Computed values

ordered Mg0.5Cd0.25Hg0.25Se (space group I-42m) by DFT (r2SCAN) → cell length a 6.072 Å, c-axis length 12.01 Å
BaIrNiAs2 (space group I-4m2) by DFT (PBEsol) → ΔEf -0.62 eV/atom
HfTa2Nb3C6 (space group P3m1), P substituting for C (site 5 of 6), 1 in 24 by BEEF-vdW (remark: doubtful: it includes the strain energy of another functional's geometry) → substitution energy E_sub 1.30 eV
LuH2Br (space group R-3m) by rVV10 → ΔEf -1.15 eV/atom